Compound	Space group	Case	Functional	Remark	Result
TcPt15Se16	No. 69	-	DFT-r2SCAN	-	formation energy per atom -0.32 eV atom⁻¹
Hf$_2$Sn	No. 140	-	DFT-r2SCAN	with spin-orbit coupling	energy above the lowest-energy combination of other phases 51 meV per atom
TaW$_{31}$	No. 225	-	DFT-r2SCAN	-	magnetic moment 0.00 μ_B/atom
CoSn(PO$_4$)$_2$	No. 11	-	r2SCAN+U	-	elastic shear modulus 45 GPa; Young's modulus 103 GPa
CuMnTe$_4$O$_{10}$	No. 133	-	r2SCAN+U (on a learned potential's structures, which DFT didn't relax again where its forces were small, with any size correction from that potential's own relaxations)	here with no correction for the supercell's size	3D percolation barrier for vacancy-mediated O migration 0.80 eV
kyawthuite (BiSbO$_4$)	-	spin polarization neglected	DFT-r2SCAN	-	calculated smallest direct gap 3.41 eV
La$_2$MgPdO$_6$	No. 14	-	r2SCAN+rVV10	-	mass density 6.86 g cm⁻³; energy above the lowest-energy combination of other phases -84 meV per atom; cohesive energy 5.95 eV atom⁻¹
NaNdO$_2$	No. 141	start: r²SCAN	G0W0@r2SCAN	4f levels left out	minimum over k of E$_c$(k) − E$_v$(k) in r2SCAN-based G0W0 5.65 eV; minimum direct gap minus fundamental gap from G0W0 on top of r2SCAN 0.04 eV
Sc3AlO	Pm-3m	(110) surface	DFT-r2SCAN	-	surface energy σ 1.65 J m⁻²
Ti5In2O2	Imma	-	DFT-PBEsol	-	magnetic moment 0.00 μ_B/atom
La$_2$SiO$_4$(CN$_2$)	No. 14	-	DFT-r2SCAN	-	elastic shear modulus 44 GPa; Young's modulus 114 GPa
ScTe$_2$	No. 62	(001) face	r2SCAN+rVV10	-	surface energy σ 0.46 J m⁻²
CsCd(NO$_3$)Cl$_2$	No. 194	-	r2SCAN+rVV10, averaged at 300 K	-	direction-averaged hole mass 26.48 m₀
TiV2	I4/mmm	-	DFT-r2SCAN	-	magnetic moment 0.00 μ_B/atom
scheelite-type SrWO$_4$	-	-	HSE06+D3	-	calculated band gap 6.17 eV
Ca$_3$Pt$_4$ZnAl$_6$	No. 71	-	DFT-r2SCAN	-	bulk modulus B$_0$ 77 GPa